Simulation summary

- KGd2CuS4 (space group Cmcm): DFT (r2SCAN) average self-force constant of K 34 N/m, average self-force constant of Gd 132 N/m, average self-force constant of Cu 62 N/m, average self-force constant of S 108 N/m
- Ca₂Mn₂O₂SeS (space group Cm, no. 8): DFT (r2SCAN) (remark: without LO-TO splitting) ω_max(Γ) 539 cm⁻¹
- Sr3Ta4O12 (space group Im-3): DFT (r2SCAN) Eliashberg coupling constant λ 0.20, percentage of the electron-phonon coupling constant λ from the three lowest branches 6 %, SC transition temperature (Tc) 0.00 K, anisotropic superconducting transition temperature 0.00 K, phonon-enhanced Sommerfeld coefficient 9.9 mJ/(K² mol of formula units), spin-summed Fermi-level DOS 0.18 per eV per atom
- InAlP2 (space group P-4m2): DFT (r2SCAN) average self-force constant of In 154 N/m, average self-force constant of Al 165 N/m, average self-force constant of P 180 N/m
- LiBiO2 (space group Ibam): r2SCAN+rVV10 (remark: has imaginary modes; without LO-TO splitting) ω_max(Γ) 676 cm⁻¹
- scandium indium selenide ScInSe₃ (space group Cmc2₁, no. 36), free carriers (electrons): HSE06 + SOC S at carrier concentration 1e+18 cm⁻³ and T = 900 K -642 μV K⁻¹, S at carrier concentration 1e+19 cm⁻³ and T = 900 K -446 μV K⁻¹, S at carrier concentration 1e+20 cm⁻³ and T = 900 K -248 μV K⁻¹, S at carrier concentration 1e+21 cm⁻³ and T = 900 K -74 μV K⁻¹
- glaserite-type K₃LuV₂O₈: DFT (r2SCAN) highest longitudinal-optic (LO) polar mode frequency 1011 cm⁻¹
- β-GeSe2 (space group P21/c), electrons: r2SCAN + SOC S at carrier concentration 1e+18 cm⁻³ and T = 600 K -615 μV K⁻¹, S at carrier concentration 1e+19 cm⁻³ and T = 600 K -417 μV K⁻¹, S at carrier concentration 1e+20 cm⁻³ and T = 600 K -222 μV K⁻¹, S at carrier concentration 1e+21 cm⁻³ and T = 600 K -52 μV K⁻¹